First-principles data

the reaction Ru(acac)3* → Ru(CH3C(O)CHC(CH2)O)(acac)2* + H* on Ru(10-15) precovered with 5.9 O per nm² (1.69 nm² cell, acac: acetylacetonate) was studied in harmonic transition-state theory on RPBE//rev-vdW-DF2 (remark: the layer rearranges into a higher form than its reference, and a lower one may exist; the search may have missed a lower arrangement of the layer; may be too fast, as any rise to the separated fragments isn't counted), where its log10 of the reactive sticking coefficient at 300 °C, neglecting site blocking by the layer equals -30.6. Within harmonic transition-state theory on optB88-vdW//rev-vdW-DF2, Mo((CH$_{3}$)$_{3}$CN)2Cl$_{2}$* → Mo((CH$_{3}$)$_{3}$CN)Cl$_{2}$* + (CH$_{3}$)$_{3}$CN* over Mo(110) at 14.3 preadsorbed Zn per nm² (1.75 nm² surface supercell) (remark: the same calculation in rev-vdW-DF2 missed its lab check on clean surfaces' barriers; the barrier may be far too high, as the top wasn't joined to the reactant; no saddle, as the path falls straight to the products; may be too fast, as any rise to the separated fragments isn't counted) is found to have a log10 γ at 300 °C, γ = reaction probability per gas-surface collision of -2.8. the reaction Rh(CH2CHCHCH2)(Cp)* → Rh(Cp)* + CH2CHCHCH2* on Rh(111) precovered with 1.9 (Cp) per nm² (1.57 nm² surface supercell) was studied in harmonic transition-state theory on rev-vdW-DF2 (remark: this method missed its lab check on clean surfaces' barriers; the barrier may be too high, as the path starts above the reactants' lowest state; DFT didn't follow the whole path; may be too fast, as any rise to the separated fragments isn't counted), where its log10 of the reactive sticking coefficient at 300 °C, neglecting site blocking by the layer equals -2.5. Within harmonic transition-state theory on rev-vdW-DF2, the reaction Ir(EtCp)(cod)* → Ir(cod)* + (EtCp)* on Ir(211) precovered with 7.7 CO per nm² (1.82 nm² cell, cod: 1,5-cyclooctadiene) (remark: this method missed its lab check on clean surfaces' barriers; any barrier to entering the layer is left out; DFT didn't follow the whole path; may be too fast, as any rise to the separated fragments isn't counted) is found to have a log10 of the reactive sticking coefficient at 300 °C, neglecting site blocking by the layer of 0.0.